First-principles data

Task: estimate the HSE result for KSrAg2Te4 (potassium strontium silver telluride) in I4mm.
Answer: D_calc 5.80 g/cm³ and decomposition energy (negative if stable) 8 meV atom⁻¹

Task: estimate the r²SCAN+U result for TlBa2FeO5 (thallium barium iron oxide) in Ima2.
Answer: D_calc 6.81 g/cm³ and decomposition energy (negative if stable) -4 meV atom⁻¹